DFT results

Eu-Cu-Sn compound EuCu2Sn2 in C2/m / DFT (r2SCAN) (remark: without LO-TO splitting) / highest-frequency Γ mode without LO–TO splitting 210 cm⁻¹
cadmium(II) oxide in R3m / PET-OMAD-S (machine-learned potential) / orientation-averaged phonon thermal conductivity at 300 K 8.817 W/m·K / lattice thermal conductivity perpendicular to the c axis at 300 K 9.141 W/m·K / c-axis lattice thermal conductivity at 300 K 8.168 W/m·K / average lattice thermal conductivity of the isotopically pure crystal at 300 K 9.083 W/m·K
Zr4GaGeC2 in P-6m2 / DFT (r2SCAN) / V/N 16.8 Å³ per atom
Pt5GeSi3 in Amm2 / MS-B86bl / DOS near EF (about ±0.2 eV) 0.352 states/eV per atom
Hg2SnGeAs3P in P1 / DFT (PBEsol) / computed bandgap energy 0.00 eV
Zn2InPN4 in Pmn21 / HISS / computed bandgap energy 3.63 eV
Ta-Cr-Ir compound TaCrIr10 in C2/m / DFT-LDA / computed bandgap energy 0.00 eV
InAlB2N4 in Pm / r2SCAN+rVV10 / computed bandgap energy 2.59 eV
MnPtNi4 in Cmmm, +1.5% uniaxial strain along [100] / DFT (r2SCAN) / V/N 12.0 Å³ per atom
platinum copper boride (Pt2CuB) in P-3m1 / mBEEF / DOS near EF (about ±0.2 eV) 0.200 states/eV per atom / ⟨vF⟩ 7.831 10⁵ m/s
BaCaAg2As2 in P-3m1, -2% biaxial strain in the (11-20) plane / BEEF-vdW / strain energy 5.871 meV atom⁻¹ / average in-plane stress (σxx + σyy)/2 (tensile > 0) -1.867 GPa
Al6As5Sb in P-4m2 / DFT (PBEsol) / B0 69 GPa